Simulation summary

Ga4Al3As7 (space group R3), at 2 GPa
functional: SOGGA
mean electron effective mass: 0.33 electron masses

In2YAl2N5 (space group I-4m2)
functional: DFT (PBEsol)
mean electron effective mass: 0.16 electron masses

HP1-SiS2 (space group P21/c)
functional: BLYP+D3
remark: doubtful
mean electron effective mass: 0.62 electron masses

Pb₂SeBr₂ (space group No. 166), uniaxial strain ε = -2.4% along [11̄00]
functional: r2SCAN+rVV10
mean electron effective mass: 0.28 electron masses

Fr₃YLu₂S₆ (space group No. 12), at p = 4 GPa
functional: DFT (PBEsol)
remark: doubtful
mean electron effective mass: 0.39 electron masses

Ca₃AsClBr₂ (space group No. 123)
functional: HLE16
mean electron effective mass: 0.64 electron masses

BeCd₅Te₆ (space group No. 156), +2.4% isotropic strain within the (112̄0) plane
functional: DFT (PBEsol)
mean electron effective mass: 0.07 electron masses

Zr₃Pt₂NiSi₃ (space group No. 44)
functional: DFT (r2SCAN)
mean electron effective mass: 0.99 electron masses

monoclinic CaSi₂O₅
functional: BLYP
mean electron effective mass: 0.48 electron masses

GaAlAs₂ (space group No. 115), +3.6% shear, axes [100] and [001]
functional: AM05
mean electron effective mass: 0.07 electron masses

ScNbO₄ (space group No. 141)
functional: DFT (r2SCAN)
mean electron effective mass: 0.99 electron masses

CaAl₂ZrO₆ (space group No. 123)
functional: DFT (PBEsol)
mean electron effective mass: 0.60 electron masses

BaSrCa₂Bi₂O (space group No. 107), with the lattice vectors of BaSrCa₂Sb₂O
functional: SCAN
mean electron effective mass: 0.16 electron masses

C₂I₄O₂Pt₂ (space group No. 15), at p = 4 GPa
functional: rVV10
mean electron effective mass: 0.97 electron masses

In₂GaN₃ (space group No. 71)
functional: MS-PBEl
mean electron effective mass: 0.08 electron masses

Sr2SbI (space group R-3m)
functional: mBJ
mean electron effective mass: 0.48 electron masses

GeIBr (space group No. 12)
functional: DFT (LDA)
mean electron effective mass: 0.31 electron masses

SnPtSe₄ (space group No. 74)
functional: DFT (r2SCAN)
mean electron effective mass: 0.36 electron masses

Pb₅S₂Se₂Te (space group No. 160)
functional: mTASK
remark: doubtful
mean electron effective mass: 0.21 electron masses

K₂Li₂HfS₄ (space group No. 12), with the lattice vectors of K₂Li₂HfSe₄
functional: hybrid DFT (HSE06)
remark: doubtful
mean electron effective mass: 0.62 electron masses

Ba₃ZrTi₂O₉ (space group No. 164)
functional: DFT (r2SCAN)
mean electron effective mass: 0.66 electron masses

TlAgCdS₂ (space group No. 13)
functional: HLE17
mean electron effective mass: 0.47 electron masses

Pb₃O₄ (space group No. 55), +1% isotropic strain within the (001) plane
functional: HSE12s
mean electron effective mass: 0.48 electron masses

C₂H₆Hg₂O₆S₂ (space group No. 15), at p = 6 GPa
functional: DFT (LDA)
mean electron effective mass: 0.72 electron masses

half-Heusler TiPtGe, +2.4% shear, axes [001] and [110]
functional: SCAN+rVV10
remark: doubtful
mean electron effective mass: 0.58 electron masses

urea (CH₄N₂O) (space group No. 113), at p = 3 GPa
functional: HSE06+D3
mean electron effective mass: 0.78 electron masses

C₆H₆N₂O₂Te (space group No. 2), at p = 0.5 GPa
functional: rVV10
mean electron effective mass: 2.11 electron masses

GeSe₂ (space group No. 122), at p = 4 GPa
functional: hybrid DFT (HSE06)
mean electron effective mass: 0.40 electron masses

Sn₄H₈N₂S₂ (space group No. 15), -1% isotropic strain within the (001) plane
functional: DFT (r2SCAN)
mean electron effective mass: 0.69 electron masses

CsHgN3O6 (space group R3)
functional: WC
mean electron effective mass: 0.41 electron masses

BaCa₄Te₃Se₂ (space group No. 8)
functional: DFT (PBEsol)
remark: doubtful
mean electron effective mass: 0.36 electron masses

Bi3SbO2S4 (space group Cm), at 1.5 GPa
functional: DFT (r2SCAN)
mean electron effective mass: 0.29 electron masses